Calculated properties

When bismuth oxyselenide (space group No. 139) (ε_[100] = -1%, uniaxial) is calculated with AM05, the E(ε) − E(0) is 0.741 meV per atom and the applied uniaxial stress (σ > 0 for tension) is -1.233 GPa.
When GaAlPAs (space group No. 160) (ε_[0001] = -3%, uniaxial) is calculated with rSCAN, the E(ε) − E(0) is 9.525 meV per atom and the applied uniaxial stress (σ > 0 for tension) is -4.663 GPa.
When Be$_{5}$Pt (space group No. 216) (biaxial ε$_{∥}$ = -2.4%, (001) plane) is calculated with MS0, the E(ε) − E(0) is 15.62 meV per atom and the mean in-plane stress σ$_{∥}$ (positive = tensile) is -12.45 GPa.
When cubic aluminium antimonide (biaxial ε$_{∥}$ = -3.6%, (001) plane) is calculated with PET-MAD-S 1.6 (machine-learned potential), the E(ε) − E(0) is 18.79 meV per atom and the mean in-plane stress σ$_{∥}$ (positive = tensile) is -2.978 GPa.